compound, space group, case, method, remark, result
wurtzite gallium mononitride, #186, "N monovacancy next to O substituting for N (V_N–O_N), q = +1, S = 1/2, approximate Cs symmetry", DD-PBE0 on HSE06 geometries, -, net unpaired spin on all gallium atoms combined 0.64 electrons; net unpaired spin on all nitrogen atoms combined 0.29 electrons; net unpaired spin on all oxygen atoms combined 0.07 electrons
an O vacancy holding two H in amorphous InGaZnO4, -, mean over sites, HSE06 (relaxed in HSE06) + transition-state theory with r2SCAN prefactors, a learned potential made the glass; not checked against measurements, "log10 of the lowest-barrier hop rate per second, two H on metals → one H on metal + hydroxyl, charge 0, 100 °C -2.7; log10 of the lowest-barrier hop rate per second, two H on metals → one H on metal + hydroxyl, charge 0, 250 °C 1.9"